bare Cu₂O(111) surface, surface O atom (bonded to 3 Cu, and to Hf of the adsorbate; 0.1 Å above the adsorbate-free surface's top heavy atom) beside intact adsorbed HfCp(NMe2)3, adsorbed at a surface density of 0.81 × 10¹⁴ per cm²; r²SCAN+rVV10 (remark: another termination may be more stable; the surface is metastable, as it has a lower form; partly dissociated, with a bond stretched by over 18%); minimum O–Cu bond length: 1.86 Å; longest O-Cu bond distance: 1.90 Å; d(O–Hf_ads): 2.09 Å